Simulation summary

a mean-field microkinetic model on optB88-vdW//rev-vdW-DF2 (worse than guessing on published processes) predicts that Mo growth on Mo(110) by thermal ALD, half-cycle A: Mo(CH2CHCH2)4, half-cycle B: HCOOH (doses: 10 Pa for 2 s then 100 Pa for 10 s, with 5 s purges) (remark: this model missed its lab check; the precursor already loosens a ligand as it lands; the model has no sink for the precursor's carbon, so any that stays limits growth; saturation is unsure, as dense layers rebuild the surface; no growth of Mo, with solid C favoured; that may be false, as this functional puts deposition too far uphill) has a net Mo growth per cycle at 300 °C of 0.00 atoms/nm² and a net Mo growth per cycle at 400 °C of 0.00 atoms/nm².
r2SCAN on r2SCAN+rVV10 geometries gives one He atom in glassy Si2N2O (at one cell's bottleneck, in a ring of 5 Si, 4 N and 1 O atoms, centred 2.1 Å from the nearest atom of the undisturbed glass, closest contact He to N 2.23 Å) (remark: not checked against measurements; a learned potential made the glass) an E_TS − E_gas for permeation (TS: highest point of the easiest path through the glass, gas: free-gas reference state) of 0.95 eV and a diffusion activation energy E_D (maximum along the most favourable pathway through the glass, measured from the most stable site) of 0.87 eV.
transition-state theory on HSE06-D3(BJ)//r2SCAN+rVV10 gives the reaction O-Hf(C5H5)(NMe2)2* + H2 → O-HfH(C5H5)(NMe2)* + HNMe2 (co-reactant's ligand exchange; following O-H* + HfCp(NMe2)3 → O-Hf(C5H5)(NMe2)2* + HNMe2; the grafted Hf is bonded to one O of the surface) on SiO2(101) surface (α-cristobalite) bearing 4.9 OH/nm² as single silanols (1.63 nm² cell) (remark: r2SCAN+rVV10 missed its lab check on barriers; a lower path may exist) a log10 of the gas-surface reaction rate in s⁻¹ per free site at a reactant gas pressure of 1 Torr and 100 °C of -9.9, a log10 of the gas-surface reaction rate in s⁻¹ per free site at a reactant gas pressure of 1 Torr and 200 °C of -7.0, a log10 of the gas-surface reaction rate in s⁻¹ per free site at a reactant gas pressure of 1 Torr and 300 °C of -5.1 and a log10 of the gas-surface reaction rate in s⁻¹ per free site at a reactant gas pressure of 1 Torr and 400 °C of -3.7.
RPBE//r2SCAN+rVV10 predicts that the reaction Ru* + 2 HCOOH(g) → Ru(HCOO)2(g) + H2(g) at the added Ru atom (originally bonded to 3 Ru) on adatom-bearing Ru(0001) (1.57 nm² cell) (remark: not checked against measurements; its electronic state is in doubt) has an overall reaction energy per atom removed of 1.69 eV.
HSE06 ΔSCF on r2SCAN geometries predicts that a vacancy–Sb defect pair (Va_O–Sb_Sn) in rutile O2Sn (charge +1, atom: Sb with 5 O at 2.07 to 2.13 Å, part of the defect) (remark: such values missed their lab check, which had only other elements) has a Sb 3d core-level shift with respect to Sb_Sn in the +1 charge state of -1.22 eV.
LAK + defect scattering theory predicts that Si on Rh's site in Rh (Fm-3m) has a dilute-limit defect resistivity per at.% of 3.34 μΩ cm per at.%.
r2SCAN+rVV10 on rescaled r2SCAN geometries gives F at an interstitial site (F_i) in Al3Ru2 (#139) (under 1 bar each of HF and H2, if no compound forms) (remark: not checked against measurements) a log₁₀ c_eq (dissolved F atoms per host atom, T = 100 °C) of -36.6, a log₁₀ c_eq (dissolved F atoms per host atom, T = 400 °C) of -22.0 and a log₁₀ c_eq (dissolved F atoms per host atom, T = 800 °C) of -15.2.
rev-vdW-DF2//r2SCAN+rVV10 predicts that an inhibitor layer of methoxytrimethylsilane (bound by SiMe3(OMe) → SiC4H11O* + ½ H2) on bare TiN(100) (1.78 nm² cell) (remark: r2SCAN+rVV10 missed its lab check on layers' densities and losses; its electronic state is in doubt; this layer may not form) has a coverage-dependent reaction energy per added molecule (0 to 0.6 molecules per nm²) of -0.57 eV, a coverage-dependent reaction energy per added molecule (0.6 to 1.1 molecules per nm²) of -0.67 eV, a coverage-dependent reaction energy per added molecule (1.1 to 1.7 molecules per nm²) of -0.73 eV, a coverage-dependent reaction energy per added molecule (1.7 to 2.2 molecules per nm²) of -0.78 eV and a coverage-dependent reaction energy per added molecule (2.2 to 2.8 molecules per nm²) of 0.23 eV.
rev-vdW-DF2 gives a single I-for-Ru substitution 2.1 Å under the mixed Al–Ru termination of RuAl(110) a signed vertical distance of I above the clean slab's top atoms of -1.79 angstrom, an I offset from the lattice site of 0.36 angstrom, a shortest I–Ru distance of 2.64 angstrom, a shortest I–Al distance of 2.73 angstrom, a partial charge on I from Bader analysis of -0.49 e and a maximum host-atom displacement of 0.68 angstrom.
ωB97M-V//ωB97X-D3(BJ) gives the gas-phase dissociative ionization e⁻ + Ru(EtCp)(dmpd) → Ru(dmpd) + EtCp⁺ + 2 e⁻ (dmpd: 2,4-dimethylpentadienyl) (remark: not checked against measurements; a ground state's spin is unsure) a thermodynamic energy threshold E_thr at 0 K of 13.31 eV.
PBEsol predicts that diffusion of the Al vacancy along the Σ7 (321)[-111] symmetric tilt grain boundary in CsCl-type NiAl (remark: not checked against measurements) has an activation energy for migration along [-111] of 1.45 eV, an activation energy for migration along [1-45] of 1.45 eV, a lowest-direction migration energy relative to bulk of -0.46 eV and a migration barrier in the easiest direction minus the bulk's, plus the segregation energy of -0.94 eV.
r2SCAN predicts that the (503)[010] symmetrical tilt grain boundary in the β phase of tin (remark: not checked against measurements; r2SCAN puts another bulk phase lower; may depend on the cell's size; the boundary is a wide layer) has a work of separation W_sep to relaxed, clean crystal surfaces of 0.69 J/m2.
rev-vdW-DF2 gives a layer of atomic F on the Si-terminated tetragonal MoSi2(112) surface (4.8 F atoms/nm²) (remark: this method missed its lab check on pure metals) a mean adsorption energy per F atom (F taken from gaseous HF minus ½ H2, negative if exothermic) of -1.60 eV.
PBEsol + defect scattering theory predicts that off-center Cl_Zr in Si2Zr (#63) (remark: not checked against measurements; may not be converged with the cell's size) has an isotropic average of the dilute-limit defect resistivity per at.% of 85.9 μΩ cm per at.%.
HSE06 predicts that FE o-phase ZrO2 (Pca2_1) containing clusters of adjacent substitutional La atoms (12.5% of cations) and compensating O vacancies (3.12% of O sites) (stress-free, Zr28La4O62 cell) (remark: not checked against measurements; the polar phase is strongly distorted) has a lattice parameter a of 5.304 angstrom, a unit-cell edge b of 5.133 angstrom and a cell parameter c of 5.181 angstrom.
HSE06 predicts that Mg replacing Si (Mg_Si) in beta-N4Si3 (charge -1, spin 1/2, about Cs symmetry, nucleus: Si with 4 N at 1.73 to 1.74 Å, 3.34 Å from the atom with the most spin, mean of 4 alike) (remark: the isotropic part lacks core polarization) has a ²⁹Si HFC A_xx (principal value of smallest magnitude) of 2.26 MHz, an intermediate-magnitude principal value of the ²⁹Si hyperfine tensor of 3.82 MHz and a silicon-29 hyperfine interaction along the principal axis of strongest coupling of 3.96 MHz.